{"formula": "RbLaVS4", "sg": "P-1, No. 2", "xc": "r2SCAN+rVV10", "volume [Å³ per atom]": 27}
{"formula": "PdCu3Al2", "sg": "C2/m", "xc": "r²SCAN", "theoretical band gap [eV]": 0.0}